r²SCAN run on ZnGe13Si17P in Pm, No. 6 finished: number of electrons in occupied 3d states per Zn atom = 9.9, occupied Zn 3d band centre relative to E_F = -6.85 eV, number of electrons in occupied 4s states per Ge atom = 1.3, occupied Ge 4s band centre relative to E_F = -9.24 eV, number of electrons in occupied 4p states per Ge atom = 2.7, occupied Ge 4p band centre relative to E_F = -3.63 eV
r²SCAN run on CaAg2Au10 in Fmmm, No. 69 finished: density of states at the Fermi energy including spin-orbit interaction = 0.24 per eV per atom
r²SCAN run on Ti3Nb2C4 in C2/m, No. 12 finished: absorption cross section per unit volume of a small sphere in water from 400 to 700 nm = 12 μm²/μm³, absorption cross section per unit volume of a small sphere in water from 700 to 1350 nm = 5.1 μm²/μm³
r²SCAN run on Mg3PdAu in Cmcm, No. 63 finished: mean net atomic charge of Mg from Bader analysis = 1.52 e, mean net atomic charge of Pd from Bader analysis = -2.14 e, mean net atomic charge of Au from Bader analysis = -2.43 e
HSE run on CsBiCo2Cl8 in R-3 finished: magnitude of the largest Co magnetic moment within atomic spheres = 2.57 Bohr magnetons
r²SCAN+U+rVV10 run on KPbMnCl6 in C2/c, No. 15 finished: saturation magnetic polarisation J_s = 0.18 T
r²SCAN run on Y4InN2S in P-6m2, No. 187 finished: imaginary part of the interband dielectric function at 0.5 eV = 14, imaginary part of the interband dielectric function at 0.75 eV = 14, imaginary part of the interband dielectric function at 1 eV = 13, imaginary part of the interband dielectric function at 1.25 eV = 16, imaginary part of the interband dielectric function at 1.5 eV = 8.1, imaginary part of the interband dielectric function at 2 eV = 7.7
r²SCAN run on Pt3In2Ge in Cmcm, No. 63 finished: calculated E_gap = 0.00 eV
r²SCAN+rVV10 run on GaHPo in Cm, No. 8 finished: closest H–H contact distance = 0.75 angstrom, closest Ga–Ga contact distance = 2.43 angstrom, shortest Ga–Po distance = 2.76 angstrom
r²SCAN run on LaY3Ru in Cm, No. 8 finished: La 5d partial density of states at the Fermi level per eV per La atom = 0.81, La 4f partial density of states at the Fermi level per eV per La atom = 0.080, Y 4d partial density of states at the Fermi level per eV per Y atom = 0.79, Ru 4d partial density of states at the Fermi level per eV per Ru atom = 0.32
r²SCAN run on Ti2Ni2AlBi in I-42d finished: V/N = 16.9 A^3/atom
r²SCAN+U run on layered LiCrO2 in R-3m finished: magnetic moment = 0.00 μB/atom
r²SCAN run on CaAu6In in Pm-3, No. 200 finished: imaginary part of the interband dielectric function at 3 eV = 10, imaginary part of the interband dielectric function at 5 eV = 5.1
r²SCAN run on Tm6IO12 in R-3, No. 148 finished: enthalpy of formation = -3.27 eV per atom
r²SCAN + SOC run on CrFe2Ni9 in P4/mmm, No. 123 finished: magnetocrystalline anisotropy energy per unit volume = 0.17 MJ/m³, E_MCA = 0.012 meV per magnetic atom, magnetocrystalline anisotropy field μ₀H_A = 0.32 T, magnetic hardness parameter = 0.35, theoretical maximum energy product = 260 kJ/m³, spin magnetisation = 1.34 T
r²SCAN+rVV10 run on LiAlP2Se6 in C2, No. 5 finished: lithium electric field gradient (V_zz) = -0.022 ×10²¹ V/m², asymmetry parameter of the electric field gradient at Li = 0.22, magnitude of the Li quadrupole coupling constant = 0.021 MHz, position of the highest-frequency peak in the lithium NQR spectrum = 0.011 MHz, aluminum electric field gradient (V_zz) = -0.40 ×10²¹ V/m², asymmetry parameter of the electric field gradient at Al = 0.25